DFT results

4H-SiC [P63mc], Si on C's site next to a vacancy of C, on the quasi-cubic site of C and the quasi-cubic site of C, net spin 0 μB at charge +2 and 1 μB at charge +1
functional: HISS
remark: such values missed their lab check
emission linewidth at 0 K for electron capture by the +2 charge state: 0.36 eV
PL band width W(0 K) for hole capture by the +1 state: 0.41 eV

GaN, iron-tin pair (Fe_Ga–Sn_Ga), charge +1, spin 5/2, about Cs symmetry, nucleus: Sn with 4 N at 2.03 to 2.04 Å, part of the defect, 3.24 Å from the atom with the most spin
functional: r²SCAN on HSE06 geometries
remark: the isotropic part lacks core polarization
¹¹⁹Sn isotropic hyperfine parameter: -25.2 MHz
anisotropic ¹¹⁹Sn hyperfine coupling constant b (A∥ = a + 2b): -2.23 MHz

non-crystalline In–Ga–Zn oxide with [In]:[Ga]:[Zn] = 1:3:6, O atom (bonded to 4 Zn; 3.64 Å from the defect) at an O vacancy holding two H (charge +2; as one H on metal and a hydroxyl; the missing O was bonded to 2 Ga and 1 Zn; nearest metals Ga at 1.8 Å, Ga at 1.9 Å, Zn at 2.6 Å, Zn at 3.2 Å and Ga at 3.4 Å)
functional: DFT (r2SCAN)
remark: such values missed their lab check; a learned potential made the glass
nuclear quadrupole coupling constant C_Q of ¹⁷O: 2.00 MHz
quadrupolar asymmetry parameter ηQ: 0.60

amorphous In-Ga-Zn oxide (In:Ga:Zn = 2:1:2), Zn atom (bonded to 4 O; 3.55 Å from the defect) at an O vacancy holding two H (charge +2; as one H on metal and a hydroxyl; the missing O was bonded to 3 In and 1 Zn; nearest metals Zn at 1.9 Å, In at 2.1 Å, In at 2.2 Å, Ga at 3.7 Å and In at 3.8 Å)
functional: HSE06 on r²SCAN geometries
remark: such values missed their lab check; a learned potential made the glass; the sign means little, as η is near 1
C_Q (e²qQ/h) of ⁶⁷Zn: -19.6 MHz

GaSb, hydrogen at an interstitial site (H_i), charge +1, C3v symmetry, local vibrational mode: the highest of 2, mainly a stretch of Sb-H
functional: PBEsol at r²SCAN's lattice
remark: rough, as the stretch pulls hard on its neighbours
harmonic mode frequency ω (64-site supercell, Brillouin zone sampled at one point): 1689 cm^-1

V_Si near the interface of HfO2-capped SiO2 on Si(001), 7.2 Å into the Si from interface 1, the upper (001) face of Si against SiO2, at a site bonded to 4 Si
functional: hybrid DFT (HSE06)
remark: one site in one model; shallow levels aren't counted; a nearby site is lower; a lower state of another sort isn't counted; the defect moves or rebonds away from this site
stable charge state at the Si VBM: 1 e
most stable charge state for a Fermi level at the Si conduction-band edge: -2 e

Mo(110)-(2×1) with 0.5 ML of O in threefold hollow sites, surface Mo atom (bonded to O and 10 Mo, and to C and O of the adsorbate; 1.1 Å below the adsorbate-free surface's top heavy atom; one of 3 alike) beside intact adsorbed tricarbonyl(1,3-cyclohexadiene)ruthenium, coverage 0.89 per nm²
functional: r²SCAN+rVV10
remark: a bond of the surface opens
interatomic distance between bonded Mo and O atoms: 2.03 Å
smallest bonded Mo–Mo distance: 2.67 Å
Mo-Mo bond length (max): 3.23 Å
surface–adsorbate Mo–C bond length: 2.23 Å
surface–adsorbate Mo–O bond length: 2.30 Å

Al7BN8 [Cm, monoclinic], calcium-on-aluminum substitution (Ca_Al), an ordered alloy, on the 4b site with 4 N neighbours at a mean 1.90 Å, in the growth that favours it most, with chemical potentials relative to the elements of -1.53 eV for Ca and -2.23 eV for Al
functional: r²SCAN with HSE06 band edges
remark: the host itself is unstable; the chemical potentials are unsure; not converged with the cell's size; not checked against measurements
formation energy E_f of the defect with charge +2 for a Fermi level at the top of the valence band: 1.08 eV

wurtzite AlN [P63mc], C on N's site next to Mg on Al's site, charge -1, spin 1/2, about C3v symmetry, nucleus: Al with 3 N at 1.89 to 1.92 Å and 1 C at 1.91 Å, 1.91 Å from the atom with the most spin, mean of 3 alike
functional: DD-PBE0 on HSE06 geometries
aluminum-27 nuclear quadrupole coupling eQV_zz/h: -7.16 MHz
Voronoi spin population of the atom: 0.010 electrons

amorphous In-Ga-Zn oxide (In:Ga:Zn = 1:2:1), O atom (bonded to 2 In and 2 Zn; 3.79 Å from the defect) at an O vacancy holding one H (charge -1; as H on metal; the missing O was bonded to 1 In, 1 Ga and 1 Zn; nearest metals Ga at 1.8 Å, Zn at 2.1 Å, In at 2.6 Å, Zn at 3.0 Å and Ga at 3.2 Å)
functional: LAK on r²SCAN geometries
remark: such values missed their lab check; a learned potential made the glass; it may ionize in a larger cell; metals trap two of the electrons, and in HSE06 such forms are almost never as stable as charge +1
nuclear quadrupole coupling constant C_Q of ¹⁷O: 1.08 MHz

hydroxyl-covered alpha-Al2O3(0001) with 15.3 OH groups per square nanometer in bridging positions, etch step *Al + *OH + HF(g) + HF(g) → *Al-F + HF(g) + H2O(g) (HF turning OH into H2O, with a second HF as the proton's relay), 1.37 nm² cell
functional: RPBE//r²SCAN+rVV10
remark: not checked against measurements; a barrierless path may exist; a higher saddle may lie on the way; a lower path may exist; a surface atom is also pulled from its site; the saddle covers only a later part of the step; the saddle covers only part of the step
reverse barrier height referenced to the adsorbed products: 0.86 eV

ferroelectric Pca2_1 Hf0.5Zr0.5O2(001) film sandwiched between W(110) electrodes under short-circuit conditions, 8 cation planes thick, ordered alloy, bcc W strained to fit the film, abrupt single-domain model, polarization counted from cubic fluorite, with 1/2 F added for each outermost cation at its top interface, at the top electrode
functional: LDA on r²SCAN+rVV10 geometries
remark: the same calculation in r2SCAN+rVV10 missed its lab check; includes any change in the interface's bonding
electron barrier with polarization pointing away from the electrode minus that with it pointing toward the electrode: -0.72 eV

m-HfO2, carbon-lanthanum pair (C_O–La_Hf), on the O site with 3 Hf neighbours at a mean 2.08 Å, net spin 0 μB at charge +3 and 1 μB at charge +2
functional: HISS
remark: it has rearranged away from the named sites; such values missed their lab check
vertical emission energy for radiative electron capture at charge state +3: 1.56 eV
optical ionization energy (vertical) for electron detrapping from charge +2: 4.65 eV

amorphous oxide of Ga and Zn in the atomic ratio 5:1, Zn atom (bonded to 4 O; 2.87 Å from the defect) at interstitial H (charge +1; as a hydroxyl; nearest metals Ga at 2.4 Å, Ga at 2.4 Å, Ga at 2.8 Å, Zn at 2.9 Å and Ga at 3.0 Å)
functional: DFT (r2SCAN)
remark: such values missed their lab check; a learned potential made the glass; the sign means little, as η is near 1
C_Q (e²qQ/h) of ⁶⁷Zn: 16.2 MHz
quadrupolar asymmetry parameter ηQ: 0.94

a-SiO2 carrying 2.1 trimethylsilyloxy groups and 2.1 OH per square nanometre, Br atom (bonded to Hf; Br-Hf 2.56 Å; one of 2 alike) of intact adsorbed HfBr4, coverage 0.69 per nm²
functional: r²SCAN+rVV10
remark: one small patch, and a learned potential made the glass; the surface is metastable, as it has a lower form
vertical distance above the highest heavy atom of the adsorbate-free surface: -0.2 Å

nitrogen interstitial near the heterointerface of an amorphous SiO2 film on amorphous InGaZnO4, 1.8 Å into the amorphous InGaZnO4 from interface 2, bonded to 1 Ga + 2 O at charge +3, bonded to 1 In + 1 O + 1 Si + 1 Zn at charge -1
functional: hybrid DFT (HSE06)
remark: one site in one model; the glass itself may hold the carrier; this method missed its lab check; includes rebonding
vertical charge transition level above the VBM of amorphous InGaZnO4 (charge +1 → 0): 3.52 eV
lattice relaxation energy following the vertical +1 → 0 transition: 1.62 eV
vertical charge transition level above the VBM of amorphous InGaZnO4 (charge 0 → +1): 0.48 eV
lattice relaxation energy following the vertical 0 → +1 transition: 1.43 eV
mass-weighted distortion ΔQ (+1/0): 5.0 amu^½ Å